Calculated properties

Ni deposited on Ni(111) by thermal ALD, precursor Ni(Me-amd)2, first co-reactant NH3, second co-reactant H2, doses: 10 Pa for 2 s then 100 Pa for 10 s then 100 Pa for 10 s, with 5 s purges, Me-amd: N,N'-dimethylacetamidinate by a mean-field microkinetic model on r2SCAN+rVV10//rev-vdW-DF2 (worse than guessing on published processes) (remark: this model missed its lab check; the model has no sink for the precursor's carbon, so any that stays limits growth; no growth of Ni; that may be false, as this functional puts deposition too far uphill) -> net areal density of Ni atoms added per cycle at 100 °C 0.00 atoms/nm², net areal density of Ni atoms added per cycle at 200 °C 0.00 atoms/nm²